Computed values

crystal & system & theory & H-O distance at the transition state (a bond that the reaction forms) [Å] & O-H distance at the transition state (a bond that the reaction breaks) [Å] & Ti-O distance at the transition state (a bond that the reaction breaks) [Å] & lower bound on the transition state's imaginary frequency [cm-1] \\
\hline
hydroxylated α-Al2O3(0001), with 15.3 bridging OH per nm² & reaction O-H* + (O)2Ti(OiPr)2* → (O)3Ti(OiPr)* + iPrOH (later ligand exchange; following O-H* + Ti(OiPr)4 → O-Ti(OiPr)3* + iPrOH and then O-H* + O-Ti(OiPr)3* → (O)2Ti(OiPr)2* + iPrOH; the grafted Ti is bonded to two O and one OH of the surface), 1.37 nm² cell & r²SCAN+rVV10 & 1.15 & 1.28 & 2.10 & 714 \\